AlSn3C3N in Pm; SevenNet-0 (machine-learned potential); volume 15.1 Å³ per atom
La5Ag in P4/mmm, +2% biaxial strain in the (110) plane; HSE12s (remark: without LO-TO splitting); highest zone-center phonon frequency 94 cm⁻¹